Simulation summary

SnS-type monolayer of Ge$_2$SSe (Ge and S above, Ge and Se below), structure relaxed starting from a polar configuration by r2SCAN+rVV10 (remark: not checked against measurements; another form is lower than the polar one) => lattice constant along the armchair (AC) axis 4.640 Å, lattice constant along the zigzag direction 3.647 Å, separation of the two outermost atomic planes 2.60 Å, off-center displacement of the metal ions along the armchair axis 0.647 Å, in-plane polarization P_2D 524 pC/m, step in the planar-averaged electrostatic potential, upper vacuum minus lower -0.005 V
an SnS-type monolayer of PbSe, relaxed from a polar start by LDA (remark: not checked against measurements; it has no polar well) => lattice constant along the armchair (AC) axis 4.284 Å, lattice constant along the zigzag direction 4.284 Å, separation of the two outermost atomic planes 2.80 Å, off-center displacement of the metal ions along the armchair axis 0.000 Å